Simulation summary

At the HSE06 hybrid DFT level, orthorhombic PtCo3Rh2Al6 (#38) shows a DOS within ~0.4 eV of E_F of 0.254 states/eV per atom and a largest on-site spin moment of 1.516 Bohr magnetons.

At the DFT (PBEsol) level, tetragonal Mg3IrAu2 (#123) shows a DOS within ~0.2 eV of E_F of 0.283 states/eV per atom.